First-principles data

| Formula | Symmetry | Functional | Excess enthalpy over a mechanical mixture of F-43m BN and F-43m BAs [meV/atom] |
|---|---|---|---|
| B4AsN3 | P-43m | GFN1-xTB (tight binding) | 572.0 |
| B4As3N | P-43m | PET-MAD-S 1.6 (machine-learned potential) | 495.5 |